compound  case  method  remark  oxygen-17 quadrupolar coupling C_Q [MHz]
amorphous InGaZnO4 quenched at 270 K/ps  O atom (bonded to 1 In, 1 Ga and 1 Zn at 1.86 to 2.22 Å), melt-quench model no. 7, without defects  LAK on r2SCAN geometries  such values missed their lab check; a learned potential made the glass  3.69